We ran PBEsol ΔSCF on r2SCAN+rVV10 geometries on a surface Zn atom (bonded to 3 O, and to Cl of the adsorbate; 1.3 Å below the adsorbate-free surface's top heavy atom) beside reacted Si2Cl6 (split into Cl5Si2 (on O) and Cl (on Zn)) on hydroxylated (0001) slab of wurtzite ZnO (bridging OH: 5.6 nm⁻²) (adsorbed at an areal density of 0.92/nm²) (remark: its lab check passed, but had no case like this; the slab has an unscreened polarization field; the slab's own field lowers the top's lines by roughly 0.2 eV against the substrate's; other products may be lower) and found that its ΔBE(Zn 2p3/2) vs. the substrate peak is 0.29 eV.